{"compound": "Pt2TiO6", "space_group": "#162", "method": "r2SCAN meta-GGA", "mean electron effective mass [electron masses]": 0.63}
{"compound": "GaYF6", "space_group": "#225", "method": "DFT (PBEsol)", "calculated smallest direct gap [eV]": 6.709}
{"compound": "Rh2TaB4", "space_group": "#71", "system": "+1.5% uniaxial strain parallel to [001]", "method": "optB88-vdW", "volume [Å³ per atom]": 9.7}
{"compound": "V2GaC", "space_group": "R3m", "method": "vdW-DF2", "calculated band gap [eV]": 0.00}
{"compound": "W2IrNi", "space_group": "Pmm2", "method": "SevenNet-l3i5 (machine-learned potential)", "remark": "without LO-TO splitting", "highest zone-center phonon frequency [cm⁻¹]": 222}
{"compound": "Ga2Cu2STe3", "space_group": "#5", "method": "BLYP+U", "volume [Å³ per atom]": 27.8}
{"compound": "PdS6F2", "space_group": "#12", "method": "rVV10", "lowest optical phonon at the zone centre (negative if imaginary) [cm⁻¹]": 49.74}
{"compound": "Al3Ru2", "space_group": "#139", "system": "-1% uniaxial strain parallel to [100]", "method": "HSE06 hybrid DFT", "volume [Å³ per atom]": 13.3}
{"compound": "SnPbGe2Si8", "space_group": "P1", "system": "+1.2% biaxial strain in the (010) plane", "method": "r2SCAN meta-GGA", "lattice constant a [Å]": 7.027, "lattice constant b [Å]": 6.944, "lattice constant c [Å]": 7.056, "density [g/cm³]": 4.128, "mean distance to the nearest neighbour [Å]": 2.413, "shortest distance from Ge to its first shell of neighbours [Å]": 2.413}
{"compound": "MnP-type NiSi", "space_group": "Pnma", "system": "+1% biaxial strain in the (100) plane", "method": "GFN1-xTB (tight binding)", "remark": "doubtful: it relaxed to a cell whose proportions differ from the given one's by over 8%", "energy relative to the unstrained cell [meV/atom]": 1.145, "mean in-plane stress, positive in tension [GPa]": 0.814}
{"compound": "GeSi5C2", "space_group": "#25", "system": "under uniaxial strain of +3.6% in the [100] direction, other dimensions fixed", "method": "GFN1-xTB (tight binding)", "remark": "without LO-TO splitting", "highest zone-center phonon frequency [cm⁻¹]": 526}
{"compound": "B2 NiMn", "space_group": "Pm-3m", "system": "+4.5% uniaxial strain along [111], other dimensions held", "method": "r2SCAN+rVV10", "net magnetic moment [μB per atom]": 2.43}
{"compound": "Fr2ZnF5", "space_group": "P4/mmm", "method": "TM", "formation energy [eV per atom]": -2.35}
{"compound": "Pd2LaMgGe", "space_group": "#119", "method": "DFT (PBEsol)", "density of states within about 0.2 eV of the Fermi level [states/eV per atom]": 0.667, "shear modulus (Hill average) [GPa]": 12.04, "Young's modulus (Hill average) [GPa]": 34.68, "elastic constant C11 [GPa]": 109.5, "elastic constant C12 [GPa]": 89.92, "elastic constant C13 [GPa]": 90.74}
{"compound": "Cu3ScAl2O6", "space_group": "C2/m", "method": "r2SCAN meta-GGA", "transverse speed of sound in a polycrystal [km/s]": 3.826, "elastic Debye temperature [K]": 576.5}
{"compound": "Rb2SiH6", "space_group": "Fm-3m", "method": "DFT (PBEsol)", "volume [Å³ per atom]": 14.2}